{"compound": "WF6/α-quartz SiO2(0001) (bare, Si–O–Si-terminated)", "system": "coverage 0.70 per nm², intact", "method": "HSE06-D3//r2SCAN+rVV10", "remark": "not checked against measurements", "adsorption energy (negative if bound) [eV]": -0.35}
{"compound": "isolated neutral P–Cu diatomic system", "system": "lowest electronic state found, relative to the separate atoms", "method": "scalar-relativistic r2SCAN", "remark": "not checked against measurements", "interaction energy (0.2 Å apart) [eV]": 8291.4, "interaction energy (0.25 Å apart) [eV]": 5197.4, "interaction energy (0.3 Å apart) [eV]": 3395.9, "interaction energy (0.35 Å apart) [eV]": 2288.3, "interaction energy (0.4 Å apart) [eV]": 1585.1, "interaction energy (0.45 Å apart) [eV]": 1134.4}
{"compound": "amorphous InGaZnO_x (In/Ga/Zn molar ratio 1/3/6)", "system": "Ga atom (neighbours O at 1.81, 1.82 and 1.82 Å; nearest metal Ga at 2.78 Å; 1.75 Å from the defect) at an O vacancy (charge +1; the missing O was bonded to 2 Ga and 1 Zn; nearest metals Ga at 1.7 Å, Ga at 1.8 Å, Zn at 2.6 Å, Zn at 3.2 Å and Ga at 3.3 Å)", "method": "LAK on r2SCAN geometries", "remark": "a learned potential made the glass; this form is never the stable one in HSE06", "net s spin on the atom (in its PAW sphere) [electrons]": 0.037, "net p spin on the atom (in its PAW sphere) [electrons]": 0.079, "net d spin on the atom (in its PAW sphere) [electrons]": 0.013}
{"compound": "Ruddlesden–Popper (RP) compound Ba2HfO4", "system": "(001) film at -2% biaxial strain, space group I4/mmm, the ideal Ruddlesden-Popper cell's axes a ≤ b, single domain at 0 K and fixed strain", "method": "LDA", "remark": "not checked against measurements", "mean static permittivity": 26.6, "static permittivity normal to the film": 21.7, "static permittivity along a": 29.0, "static permittivity along b": 29.0, "static permittivity along c": 21.7}
{"compound": "interstitial O in amorphous In-Ga-Zn oxide (In:Ga:Zn = 2:1:2)", "system": "at a site where it rests at charge 0 as a peroxide ion, with O bonded to Zn at 1.94 Å, Zn at 1.95 Å, and O bonded to Ga at 1.90 Å, Zn at 2.10 Å, Fermi level at the conduction band minimum, against ½O2", "method": "r²SCAN", "remark": "a learned potential made the glass; not checked against measurements, and a related check on crystals missed; one site in one model", "formation energy (charge 0) [eV]": 0.55, "formation energy (charge -2) [eV]": -0.37}
{"compound": "one Mo atom adsorbed on the Ru(0001) slab with an applied equibiaxial tensile strain of 3%", "method": "transition-state theory on RPBE with r2SCAN+rVV10's prefactor", "remark": "not checked against measurements", "rate per path of hopping in the easiest direction (25 °C) [s⁻¹]": 6500, "rate per path of hopping in the easiest direction (100 °C) [s⁻¹]": 350000, "rate per path of hopping in the easiest direction (250 °C) [s⁻¹]": 3.3e+07, "rate per path of hopping in the easiest direction (400 °C) [s⁻¹]": 4.1e+08}
{"compound": "the gas-phase dissociation Al(CH2Ph)Cl2 → AlCl2 + CH2Ph", "method": "B2GP-PLYP-D3(BJ)//ωB97X-D3(BJ)", "remark": "not checked against measurements; spin-contaminated", "bond dissociation energy at 0 K [eV]": 3.13}
{"compound": "H-elimination step cyclo[CCHCHCHCHCH]* → cyclo[CCCHCHCHCH]* + H* on an Rh(211) slab", "method": "r2SCAN+rVV10//rev-vdW-DF2", "remark": "not checked against measurements; the slab's lower magnetic state isn't used", "reaction energy (each species adsorbed separately) [eV]": 0.21}
{"compound": "ordered In0.75Al0.25As", "space_group": "P-43m", "system": "Mg-for-In substitution, an ordered alloy", "method": "r2SCAN+rVV10 with HSE06 band edges + a hydrogenic model with r2SCAN's band mass", "remark": "spin-orbit coupling matters here, and is left out; this method missed its lab check", "transition level above valence band (0/-1) [eV]": 0.04, "transition level below conduction band (0/-1) [eV]": 0.99}
{"compound": "Gd,Ti-codoped t-HfO2 (P42/nmc) with 6.25% Gd and 3.12% Ti on the cation sublattice and 1.56% of O sites vacant for charge compensation", "system": "stress-free, one quasi-random Hf29Gd2TiO63 cell", "method": "LDA", "remark": "not checked against measurements", "shortest edge of the pseudocubic cell [Å]": 5.034, "middle edge of the pseudocubic cell [Å]": 5.034, "longest edge of the pseudocubic cell [Å]": 5.082}
{"compound": "gaseous MoOCl(NEt2)⁻", "system": "doublet, anion of: chloro(diethylamido)oxomolybdenum", "method": "ωB97X-D3(BJ)", "Hirshfeld spin population on the Cl atom": 0.06, "Hirshfeld spin population on the diethylamido ligand": 0.06}
{"compound": "wurtzite ZnO", "space_group": "P63mc", "system": "N on O's site next to a vacancy of O, charge -1, Cs symmetry, local vibrational mode: the 2nd highest of 3, mainly a stretch of Zn-N", "method": "HSE06 at r2SCAN's lattice", "remark": "its lab check passed, but had no case like this", "harmonic wavenumber [cm-1]": 649}